Simulation summary

Nb₄NiP [P4/mcc], (101) facet, film 7.7 angstroms in thickness by SCAN+rVV10 => density of states within about 0.2 eV of the Fermi level 0.944 states/eV per atom
ScRhAs [P6̄2m] by r²SCAN+SOC => density of states within about 0.2 eV of the Fermi level 0.700 states/eV per atom
TiPdGe [P6₃mc] by DFT-LDA => density of states within about 0.2 eV of the Fermi level 0.393 states/eV per atom
Sc₄PdZnGa₂ [R3̄m], (112̄0) facet, film 9.3 angstroms in thickness by r2SCAN meta-GGA => density of states within about 0.2 eV of the Fermi level 0.752 states/eV per atom
WMo₂O₆ [P4₂/mnm], (001) facet, film 4.0 angstroms in thickness by r²SCAN+rVV10 => density of states within about 0.2 eV of the Fermi level 0.194 states/eV per atom
NbCo₄Al₅ [P4/mmm], (110) facet, film 6.0 angstroms in thickness by r2SCAN meta-GGA => density of states within about 0.2 eV of the Fermi level 0.811 states/eV per atom
Ti3Mo3Al2 [R32], (10-10) surface, 6.1 Å film by r2SCAN meta-GGA => density of states within about 0.2 eV of the Fermi level 0.897 states/eV per atom
LaFe₂Si [R3̄m], (112̄0) facet, film 4.0 angstroms in thickness by HSE06 hybrid DFT => density of states within about 0.2 eV of the Fermi level 0.345 states/eV per atom, spin polarisation near the Fermi level -49.82 %, largest spin moment on one atom 2.982 μB
BaPt2Ga2 [P4/nmm], (100) surface, 4.4 Å film by DFT-LDA (remark: doubtful) => density of states within about 0.2 eV of the Fermi level 0.393 states/eV per atom
Sc₂RhGa₃ [P6₃/mmc], (101̄0) facet, film 9.1 angstroms in thickness by HSE12s => density of states within about 0.2 eV of the Fermi level 0.443 states/eV per atom
ZrRuCoGa [F4̄3m] by DFT-LDA => density of states within about 0.2 eV of the Fermi level 0.161 states/eV per atom, mean Fermi velocity 3.419 10⁵ m/s
MgYbGa₄ [P6̄m2], (112̄0) facet, film 4.4 angstroms in thickness by HSE06 hybrid DFT => density of states within about 0.2 eV of the Fermi level 0.462 states/eV per atom
NbCoP [Pnma], (010) surface, 3.6 Å film by HISS => density of states within about 0.2 eV of the Fermi level 0.325 states/eV per atom
Ti₄NiGaN₂ [P6̄m2], (112̄0) facet, film 4.4 angstroms in thickness by r²SCAN+rVV10 => density of states within about 0.2 eV of the Fermi level 0.554 states/eV per atom
Sc₂HfCu [P4/mmm], (110) facet, film 6.7 angstroms in thickness by r2SCAN meta-GGA => density of states within about 0.2 eV of the Fermi level 1.266 states/eV per atom
Mg3Sc4Rh [P4/mmm], (110) surface, 9.2 Å film by DFT (PBEsol) => density of states within about 0.2 eV of the Fermi level 1.133 states/eV per atom, largest spin moment on one atom 0.001 μB
In₃Te₂ [R3̄m], (112̄0) facet, film 4.3 angstroms in thickness by DFT (PBEsol) (remark: doubtful) => density of states within about 0.2 eV of the Fermi level 0.281 states/eV per atom
LaAu2ZnGa2 [P-3m1], (11-20) surface, 8.7 Å film by r2SCAN meta-GGA => density of states within about 0.2 eV of the Fermi level 0.597 states/eV per atom
CoNi₂Te₂ [Ibam], (110) facet, film 10.3 angstroms in thickness by r²SCAN+rVV10 => density of states within about 0.2 eV of the Fermi level 0.695 states/eV per atom
La2BiTe [I41/amd] by HSE06 hybrid DFT => density of states within about 0.2 eV of the Fermi level 0.397 states/eV per atom
Mg4RhAu2Ag [R-3m], (11-20) surface, 11.3 Å film by r2SCAN meta-GGA => density of states within about 0.2 eV of the Fermi level 0.365 states/eV per atom
L12-ordered Fe₃Pt by r²SCAN+rVV10 => density of states within about 0.2 eV of the Fermi level 0.949 states/eV per atom, mean Fermi velocity 2.998 10⁵ m/s, spin polarisation near the Fermi level -75.88 %, largest spin moment on one atom 3.104 μB; vs measured: ordered moment = 2.7 μB (ordered fcc, for Fe)
Ag₃Cu₂ [P4mm], (110) facet, film 6.1 angstroms in thickness by HSE06 hybrid DFT (remark: doubtful) => density of states within about 0.2 eV of the Fermi level 0.197 states/eV per atom
Ru₃Ir₂Co [P3̄m1] by DFT-LDA => density of states within about 0.2 eV of the Fermi level 1.115 states/eV per atom, spin polarisation near the Fermi level -5.39 %, largest spin moment on one atom 1.129 μB
NiAuSn₆ [R3̄], (101̄0) facet, film 3.7 angstroms in thickness by TM (remark: doubtful) => density of states within about 0.2 eV of the Fermi level 0.400 states/eV per atom
TiPdNiSn [F4̄3m], (110) facet, film 8.8 angstroms in thickness by r²SCAN+rVV10 => density of states within about 0.2 eV of the Fermi level 0.811 states/eV per atom
Ti₅Ni₇ [P3̄m1], (101̄0) facet, film 12.4 angstroms in thickness by DFT (PBEsol) => density of states within about 0.2 eV of the Fermi level 1.311 states/eV per atom
AgCu₄ [P4/nmm], (101) facet, film 10.7 angstroms in thickness by HSE06 hybrid DFT => density of states within about 0.2 eV of the Fermi level 0.236 states/eV per atom
Zr₂N [P3̄m1] by WC => density of states within about 0.2 eV of the Fermi level 1.021 states/eV per atom, mean Fermi velocity 2.533 10⁵ m/s
AlB2-type ZrB₂, (101̄1) facet, film 6.5 angstroms in thickness by r2SCAN meta-GGA => density of states within about 0.2 eV of the Fermi level 0.299 states/eV per atom
W2Al5 [P4/mbm], (100) surface, 13.7 Å film by r2SCAN meta-GGA (remark: doubtful) => density of states within about 0.2 eV of the Fermi level 0.481 states/eV per atom
VIr₂Al₈ [Immm], (001) facet, film 5.5 angstroms in thickness by HISS+SOC => density of states within about 0.2 eV of the Fermi level 0.437 states/eV per atom